Within transition-state theory on optB88-vdW//r²SCAN+rVV10, the reaction O-[C4H12NSi]* + Hf(OtBu)4 → O-Hf(OtBu)3* + [C4H12NSi]OtBu (Hf(OtBu)4 = tetrakis(tert-butoxo)hafnium) at a full inhibitor layer of bis(dimethylamino)dimethylsilane (bound by SiMe2(NMe2)2 + H* → SiC4H12N* + C2H7N; 2.1 per nm²), less one molecule per cell, on a-SiO2 (4.1 OH/nm²) (surface cell area 1.45 nm², p = 10 Pa) (remark: not checked against measurements; crowded by its periodic images; from a constrained structure, not a true saddle; one patch of a glass that a learned potential made; the reference layer relaxed to a lower form; the slab has a lower form; with estimated vibrations) is found to have a log₁₀ of the net reaction rate per surface site (s⁻¹) at 150 °C, side reactions ignored of -11.9, a log₁₀ of the net reaction rate per surface site (s⁻¹) at 250 °C, side reactions ignored of -10.3 and a log₁₀ of the net reaction rate per surface site (s⁻¹) at 350 °C, side reactions ignored of -9.5. The reaction RuCpEt(CO)2 → Ru(C5H5)Et(CO)* + CO (RuCpEt(CO)2 = dicarbonyl(cyclopentadienyl)(ethyl)ruthenium) at a full inhibitor layer of acetic acid (bound by AcOH + NH2* → C2H3O2* + NH3; 4.3 per nm²), less one molecule per cell, on a-Si3N4 with an areal density of 4.3 per nm² for NH2 and 4.3 per nm² for NH (surface cell area 1.16 nm², p = 10 Pa) was studied in transition-state theory on rev-vdW-DF2//r²SCAN+rVV10 (remark: not checked against measurements; an unconfirmed saddle; its edge-sharing tetrahedra may be unusually reactive; one patch of a glass that a learned potential made; the separated products may be too high; the slab has a lower form; with estimated vibrations), where its log₁₀ of the net reaction rate per surface site (s⁻¹) at 150 °C, side reactions ignored equals -21.5, its log₁₀ of the net reaction rate per surface site (s⁻¹) at 250 °C, side reactions ignored equals -17.5 and its log₁₀ of the net reaction rate per surface site (s⁻¹) at 350 °C, side reactions ignored equals -14.8. Within transition-state theory on rev-vdW-DF2//r²SCAN+rVV10, the reaction triazole → C2H2N3* + H* (by N-H scission, with the H going to the surface's N; triazole = 1,2,4-triazole) on bare TiN(100) (1.16 nm² cell, gas at 10 Pa) (remark: this method missed its lab check on sticking probabilities; the product can fall back, so it assumes a further step that takes 1 s) is found to have a log₁₀ of the net reaction rate per surface site (s⁻¹) at 150 °C, side reactions ignored of 0.1, a log₁₀ of the net reaction rate per surface site (s⁻¹) at 250 °C, side reactions ignored of -2.4, a log₁₀ of the net reaction rate per surface site (s⁻¹) at 350 °C, side reactions ignored of -4.1 and a log₁₀ of the net reaction rate per surface site (s⁻¹) at 450 °C, side reactions ignored of -5.3. Within transition-state theory on rev-vdW-DF2//r²SCAN+rVV10, the reaction Ru(dmbd)(CO)3 → Ru(dmbd)(CO)2* + CO* (Ru(dmbd)(CO)3 = tricarbonyl(2,3-dimethylbutadiene)ruthenium) at a full inhibitor layer of trimethoxy(propyl)silane (bound by Si(nPr)(OMe)3 → SiC6H15O3* + ½ H2; 1.9 per nm²) on clean Ru(0001) surface (surface cell area 1.57 nm², p = 10 Pa) (remark: not checked against measurements; from a constrained structure, not a true saddle; the inhibitors move aside, over an unknown barrier; the top may be a constrained point on the way into the layer; with estimated vibrations) is found to have a log₁₀ of the net reaction rate per surface site (s⁻¹) at 150 °C, side reactions ignored of -35.3, a log₁₀ of the net reaction rate per surface site (s⁻¹) at 250 °C, side reactions ignored of -29.0 and a log₁₀ of the net reaction rate per surface site (s⁻¹) at 350 °C, side reactions ignored of -24.7. The reaction [C4H9O3P]H* + Hf(MeCp)2Me(OMe) → [C4H9O3P]Hf(MeCp)2(OMe)* + CH4 (Hf(MeCp)2Me(OMe) = methoxo(methyl)bis(methylcyclopentadienyl)hafnium) at a full inhibitor layer of butylphosphonic acid (bound by BuPO3H2 → PC4H10O3* + ½ H2; 5.4 per nm²), less one molecule per cell, on bare Cu(111) (1.48 nm² cell, gas at 10 Pa) was studied in transition-state theory on optB88-vdW//r²SCAN+rVV10 (remark: not checked against measurements; the reference layer relaxed to a lower form; with estimated vibrations), where its log₁₀ of the net reaction rate per surface site (s⁻¹) at 150 °C, side reactions ignored equals -21.4, its log₁₀ of the net reaction rate per surface site (s⁻¹) at 250 °C, side reactions ignored equals -18.0 and its log₁₀ of the net reaction rate per surface site (s⁻¹) at 350 °C, side reactions ignored equals -15.6. Within transition-state theory on r²SCAN+rVV10, the reaction Hf(MeCp)2Me(OMe) → C14H19HfO* + H* (by C-H scission; Hf(MeCp)2Me(OMe) = methoxo(methyl)bis(methylcyclopentadienyl)hafnium) on bare W(110) (1.13 nm² cell, gas at 10 Pa) (remark: this method missed its lab check on sticking probabilities; crowded by its periodic images; the adsorbed molecule has a nearly broken bond; with estimated vibrations) is found to have a log₁₀ of the net reaction rate per surface site (s⁻¹) at 150 °C, side reactions ignored of 4.1, a log₁₀ of the net reaction rate per surface site (s⁻¹) at 250 °C, side reactions ignored of 4.1, a log₁₀ of the net reaction rate per surface site (s⁻¹) at 350 °C, side reactions ignored of 4.0 and a log₁₀ of the net reaction rate per surface site (s⁻¹) at 450 °C, side reactions ignored of 4.0. The reaction [C4H7O]* + Mo(cht)(CO)3 → [C4H7O]Mo(cht)(CO)2* + CO (Mo(cht)(CO)3 = tricarbonyl(cycloheptatriene)molybdenum) at a full inhibitor layer of butanal (bound by butanal → C4H7O* + ½ H2; 5.9 per nm²) on clean Mo(110) surface (surface cell area 1.54 nm², p = 10 Pa) was studied in transition-state theory on optB88-vdW//r²SCAN+rVV10 (remark: not checked against measurements; from a constrained structure, not a true saddle; the final products' energy is unknown; with estimated vibrations), where its log₁₀ of the net reaction rate per surface site (s⁻¹) at 150 °C, side reactions ignored equals -41.6, its log₁₀ of the net reaction rate per surface site (s⁻¹) at 250 °C, side reactions ignored equals -34.5 and its log₁₀ of the net reaction rate per surface site (s⁻¹) at 350 °C, side reactions ignored equals -29.6. The reaction O-H* + Ru(EtCp)2 → O-Ru(EtCp)* + EtCpH (Ru(EtCp)2 = bis(ethylcyclopentadienyl)ruthenium) at a full inhibitor layer of acetylacetone (enol) (bound by Hacac + OH* → C5H7O2* + H2O; 3.3 per nm²), less one molecule per cell, on amorphous HfO2 with 6.7 OH per nm² (1.19 nm² cell, gas at 10 Pa) was studied in transition-state theory on HSE06-D3(BJ)//r²SCAN+rVV10 (remark: not checked against measurements; a higher saddle may lie on the way; crowded by its periodic images; from a constrained structure, not a true saddle; one patch of a glass that a learned potential made; the separated products may be too high; with estimated vibrations), where its log₁₀ of the net reaction rate per surface site (s⁻¹) at 150 °C, side reactions ignored equals -32.1, its log₁₀ of the net reaction rate per surface site (s⁻¹) at 250 °C, side reactions ignored equals -26.3 and its log₁₀ of the net reaction rate per surface site (s⁻¹) at 350 °C, side reactions ignored equals -22.4. Within transition-state theory on HSE06-D3(BJ)//r²SCAN+rVV10, the reaction O-H* + Ti(NMe2)4 → O-Ti(NMe2)3* + HNMe2 (Ti(NMe2)4 = tetrakis(dimethylamido)titanium) at a full inhibitor layer of acetic acid (bound by AcOH + OH* → C2H3O2* + H2O; 4.1 per nm²), less one molecule per cell, on a-TiO2 (4.1 OH/nm²) (surface cell area 1.46 nm², p = 10 Pa) (remark: not checked against measurements; from a constrained structure, not a true saddle; one patch of a glass that a learned potential made; with estimated vibrations) is found to have a log₁₀ of the net reaction rate per surface site (s⁻¹) at 150 °C, side reactions ignored of 1.0, a log₁₀ of the net reaction rate per surface site (s⁻¹) at 250 °C, side reactions ignored of -0.6 and a log₁₀ of the net reaction rate per surface site (s⁻¹) at 350 °C, side reactions ignored of -1.7. Within transition-state theory on r²SCAN+rVV10, the reaction O-[C3H9Si]* + GaMe3 → O-GaMe2* + [C3H9Si]Me (GaMe3 = trimethylgallium) at a full inhibitor layer of (dimethylamino)trimethylsilane (bound by SiMe3(NMe2) + H* → SiC3H9* + C2H7N; 2.7 per nm²) on amorphous Al2O3 with 7.2 OH per nm² (1.11 nm² cell, gas at 10 Pa) (remark: not checked against measurements; one patch of a glass that a learned potential made; the slab has a lower form; with estimated vibrations) is found to have a log₁₀ of the net reaction rate per surface site (s⁻¹) at 150 °C, side reactions ignored of -16.6, a log₁₀ of the net reaction rate per surface site (s⁻¹) at 250 °C, side reactions ignored of -13.8 and a log₁₀ of the net reaction rate per surface site (s⁻¹) at 350 °C, side reactions ignored of -11.9.